Compound	Symmetry	System	Theory	Formation energy [eV]
bismuth rhodium selenide (BiRhSe)	P213	V_Se^×, Se-rich	r2SCAN	3.06
SbSiSe3	R-3	neutral Se vacancy, Se-rich	r²SCAN+rVV10	2.08
BaLaGaO4	P212121	neutral Ga vacancy, Ga-rich	r2SCAN	7.78
Sr-In compound SrIn	Fdd2	V_Sr^×, Sr-rich growth, Wyckoff site 16b at x = 0.1, y = 0.33, z = 0.76	r2SCAN	2.03